First-principles data

Sn4C3Ge [R3m, rhombohedral] by SevenNet-0 (machine-learned potential) (remark: doubtful: it includes the strain energy of another functional's geometry) => E_form 0.75 eV/atom
Ru2Co [P-62m, hexagonal] by PET-OMat-S (machine-learned potential) => E_form 0.10 eV/atom
Mn2HgSn2 [Cmce] by PBE => E_form 0.15 eV/atom
VSnS2Se2, two-dimensional (2D) nanosheet by PBE => E_form -0.49 eV/atom
In2SbBr [P-6m2, hexagonal] by rev-vdW-DF2 => E_form -0.20 eV/atom
Sr2ZrVO6 [P4/mmm, tetragonal] by PBE (remark: doubtful: it includes the strain energy of another functional's geometry) => E_form -2.94 eV/atom
KYPt2As2 [Pmm2] by PET-MAD-S 1.6 (machine-learned potential) => E_form -0.87 eV/atom
TiVCN [P4/mmm, tetragonal] by PBEsol => E_form -1.20 eV/atom